First-principles data

Formula; Symmetry; Method; Remark; ΔE_mix vs. Amm2 CsRbAg2SSe and Amm2 CsRbAu2SSe [meV/atom]
triclinic Ag3AuCs2Rb2S2Se2; P1; DFT-HSE06; doubtful: the cells may differ in a second way, such as a distortion that only some of them made, so their differences needn't come from the stated change; -6.481